Calculations on the gas-phase dissociation SiI(NMe2)3 → SiI(NMe2)2 + NMe2 with r2SCAN-D4//ωB97X-D3(BJ) (remark: not checked against measurements) yield a dissociation energy at 0 K of 3.69 eV. With B2GP-PLYP-D3(BJ)//ωB97X-D3(BJ), we obtain for the gas-phase dissociation OsCp → Os + Cp (remark: not checked against measurements; a structure keeps a stray imaginary mode) a dissociation energy at 0 K of 3.62 eV. With r2SCAN-D4//ωB97X-D3(BJ), we obtain for the gas-phase dissociation HfF2(NMe2)2 → HfF(NMe2)2 + F (remark: not checked against measurements) a dissociation energy at 0 K of 6.91 eV. With CCSD(T)//ωB97X-D3(BJ), we obtain for the gas-phase dissociation HfF2(OH) → HfF(OH) + F (remark: not checked against measurements) a dissociation energy at 0 K of 6.53 eV. Calculations on the gas-phase dissociation InMe(nPr) → In(nPr) + CH3 with r2SCAN-D4//ωB97X-D3(BJ) (remark: not checked against measurements) yield a dissociation energy at 0 K of 1.15 eV. With B2GP-PLYP-D3(BJ)//ωB97X-D3(BJ), we obtain for the gas-phase dissociation nHexNH2 → CH3CH2CH2CH2CH2CH2NH + H (parent molecule: hexylamine) (remark: not checked against measurements) a dissociation energy at 0 K of 4.14 eV. Calculations on the gas-phase dissociation RuFCl2 → RuCl2 + F with B2GP-PLYP-D3(BJ)//ωB97X-D3(BJ) (remark: not checked against measurements; an electronic state is unsure) yield a dissociation energy at 0 K of 3.24 eV. Calculations on the gas-phase dissociation AsFBr2 → AsBr2 + F with CCSD(T)//ωB97X-D3(BJ) (remark: not checked against measurements) yield a dissociation energy at 0 K of 4.44 eV. With ωB97M-V//ωB97X-D3(BJ), we obtain for the gas-phase dissociation GaCl2(OMe) → GaCl(OMe) + Cl (remark: not checked against measurements) a dissociation energy at 0 K of 4.20 eV. With PBE0-D3(BJ)//ωB97X-D3(BJ), we obtain for the gas-phase dissociation Rh(Me-amd)(CO)2 → Rh(CO)2 + Me-amd (Me-amd: N,N'-dimethylacetamidinato) (remark: not checked against measurements) a dissociation energy at 0 K of 3.74 eV. Calculations on cleavage of the BH₃–PH₃ bond in gas-phase BH₃(PH₃) with r2SCAN-D4//ωB97X-D3(BJ) (remark: not checked against measurements) yield a dissociation energy at 0 K of 1.13 eV. Calculations on the gas-phase dissociation GaMe(CF3) → Ga(CF3) + CH3 with PBE0-D3(BJ)//ωB97X-D3(BJ) (remark: not checked against measurements) yield a dissociation energy at 0 K of 1.37 eV. With B2GP-PLYP-D3(BJ)//ωB97X-D3(BJ), we obtain for O atom loss from gaseous CrOBr₂ to form CrBr₂ (remark: not checked against measurements; spin-contaminated) a dissociation energy at 0 K of 4.87 eV. Calculations on the gas-phase dissociation InMe(NCO) → In(NCO) + CH3 with B2GP-PLYP-D3(BJ)//ωB97X-D3(BJ) (remark: not checked against measurements) yield a dissociation energy at 0 K of 0.54 eV. With r2SCAN-D4//ωB97X-D3(BJ), we obtain for Br atom loss from gaseous GaCl₂Br to form GaCl₂ (remark: not checked against measurements) a dissociation energy at 0 K of 3.53 eV. Calculations on the gas-phase dissociation GeBr3 → GeBr2 + Br with ωB97M-V//ωB97X-D3(BJ) (remark: not checked against measurements) yield a dissociation energy at 0 K of 1.38 eV. With B2GP-PLYP-D3(BJ)//ωB97X-D3(BJ), we obtain for the gas-phase dissociation CrO2Cl2 → CrOCl2 + O (remark: not checked against measurements; the double hybrid and the other functionals disagree; spin-contaminated) a dissociation energy at 0 K of 5.98 eV. With B2GP-PLYP-D3(BJ)//ωB97X-D3(BJ), we obtain for Cl atom loss from gaseous GeH₂Cl to form GeH₂ (remark: not checked against measurements) a dissociation energy at 0 K of 3.03 eV. Calculations on the gas-phase dissociation BF3(NHMe2) → BF2(NHMe2) + F with B2GP-PLYP-D3(BJ)//ωB97X-D3(BJ) (remark: not checked against measurements) yield a dissociation energy at 0 K of 7.34 eV. Calculations on F atom loss from gaseous MgFCl to form MgCl with r2SCAN-D4//ωB97X-D3(BJ) (remark: not checked against measurements) yield a dissociation energy at 0 K of 5.86 eV. Calculations on H atom loss from gaseous IrHCl₂ to form IrCl₂ with ωB97M-V//ωB97X-D3(BJ) (remark: not checked against measurements) yield a dissociation energy at 0 K of 2.61 eV. Calculations on the gas-phase dissociation ScCl3(NCMe) → ScCl2(NCMe) + Cl (NCMe: acetonitrile) with B2GP-PLYP-D3(BJ)//ωB97X-D3(BJ) (remark: not checked against measurements) yield a dissociation energy at 0 K of 5.11 eV. With CCSD(T)//ωB97X-D3(BJ), we obtain for the gas-phase dissociation Si(OH)2(OMe) → Si(OH)(OMe) + OH (remark: not checked against measurements) a dissociation energy at 0 K of 3.37 eV. With r2SCAN-D4//ωB97X-D3(BJ), we obtain for the reaction BeBr(g) → Be(g) + Br(g) (remark: not checked against measurements) a dissociation energy at 0 K of 3.62 eV. With B2GP-PLYP-D3(BJ)//ωB97X-D3(BJ), we obtain for the gas-phase dissociation Ti(NMe2) → Ti + NMe2 (remark: not checked against measurements; a ground state's spin is unsure) a dissociation energy at 0 K of 2.74 eV. With CCSD(T)//ωB97X-D3(BJ), we obtain for the gas-phase dissociation AsH2(OSiMe3) → AsH2 + OSiMe3 (remark: not checked against measurements) a dissociation energy at 0 K of 3.50 eV. With PBE0-D3(BJ)//ωB97X-D3(BJ), we obtain for the gas-phase dissociation Rh(Me-amd)(CO)2 → Rh(Me-amd)(CO) + CO (Me-amd: N,N'-dimethylacetamidinato) (remark: not checked against measurements) a dissociation energy at 0 K of 2.30 eV. With ωB97M-V//ωB97X-D3(BJ), we obtain for Cl atom loss from gaseous Ti(GeH₃)Cl₃ to form Ti(GeH₃)Cl₂ (remark: not checked against measurements) a dissociation energy at 0 K of 4.07 eV. Calculations on the gas-phase dissociation Ti(OtBu)2 → Ti(OtBu) + OtBu with r2SCAN-D4//ωB97X-D3(BJ) (remark: not checked against measurements; a ground state's spin is unsure) yield a dissociation energy at 0 K of 5.21 eV. Calculations on the gas-phase dissociation Ru(OMe)3 → Ru(OMe)2 + OCH3 with PBE0-D3(BJ)//ωB97X-D3(BJ) (remark: not checked against measurements) yield a dissociation energy at 0 K of 2.66 eV. With r2SCAN-D4//ωB97X-D3(BJ), we obtain for the gas-phase dissociation RhCp(cod) → Rh(cod) + Cp (cod: 1,5-cyclooctadiene) (remark: not checked against measurements) a dissociation energy at 0 K of 3.89 eV. Calculations on O atom loss from gaseous SeOF₂ to form SeF₂ with CCSD(T)//ωB97X-D3(BJ) (remark: not checked against measurements) yield a dissociation energy at 0 K of 4.54 eV.